{"compound": "InTaO4", "space_group": "Cmmm", "system": "(100) surface, 10.1 Å film", "method": "DFT-PBEsol", "surface energy [J/m²]": 2.3}